| crystal | symmetry | case | theory | remark | result |
|---|---|---|---|---|---|
| C₄H₁₁NO₂S | Pmn2₁, No. 31 | - | r2SCAN+D3(BJ) | - | mean electron mass 0.99 m_e |
| ordered Cd₀.₈Zn₀.₂S | I4̄m2, No. 119 | - | rSCAN | doubtful: it includes the strain energy of another functional's geometry | energy of formation -0.82 eV/atom |
| Pd₂Ag₂Ba₂Sb₃ | I4̄m2, No. 119 | - | r²SCAN | - | density of states within about 0.2 eV of the Fermi level 0.192 states/eV per atom; shear modulus (Hill average) 25.82 GPa; Young's modulus (Hill average) 67.43 GPa; elastic constant C11 98.18 GPa; elastic constant C12 30.68 GPa; elastic constant C13 40.80 GPa |
| Co2NiGa | P4/mmm | - | HSEsol | - | density of states within about 0.2 eV of the Fermi level 0.276 states/eV per atom; spin polarisation near the Fermi level -5.37 %; largest spin moment on one atom 2.131 μB |
| Sr4Pd2Au | R-3m | - | PET-OMAD-S (machine-learned potential) | - | volume 29.0 Å³/atom |
| CdCuGe2P3As | P1 | - | PBEsol | - | reflectance at 589 nm 36.74 %; refractive index at 589 nm 3.478; extinction coefficient at 589 nm 1.393; refractive index at 193 nm 1.420; extinction coefficient at 193 nm 2.429 |
| HfAuCu4 | F-43m | - | PET-MAD-S 1.6 (machine-learned potential) | - | volume 13.5 Å³/atom |
| tetragonal Mo₂N | - | - | r²SCAN | doubtful: two programs disagree under PBEsol | extinction coefficient at 589 nm 3.342; extinction coefficient at 193 nm 2.526 |
| Ga₂In₂ScN₅ | Immm, No. 71 | - | WC | doubtful: it includes the strain energy of another functional's geometry | energy of formation -0.52 eV/atom |
| GdAg2In | Pm-3m | - | PBEsol | - | bulk modulus 76 GPa |
| NbTaSe | P4mm, No. 99 | - | rVV10 | - | volume 19.8 Å³/atom |
| MnBPb | P2₁/m, No. 11 | - | r²SCAN | - | density of states within about 0.2 eV of the Fermi level 0.397 states/eV per atom; spin polarisation near the Fermi level -4.69 %; largest spin moment on one atom 3.700 μB |
| TiLiSe₂ | R3̄m, No. 166 | - | PET-OMat-S (machine-learned potential) | - | volume 18.9 Å³/atom |
| Sc2RuRhCo4C2 | I4/mmm | - | PET-OMat-S (machine-learned potential) | - | volume 11.9 Å³/atom |
| TaK₂Br₆ | Fm3̄m, No. 225 | -1.2% [110] uniaxial strain | MACE-MPA-0 (machine-learned potential) | - | energy relative to the unstrained cell 0.182 meV/atom; uniaxial stress, positive in tension -0.154 GPa |
| V6RhPd | Pm-3 | - | OFR2 | - | energy of formation -0.25 eV/atom |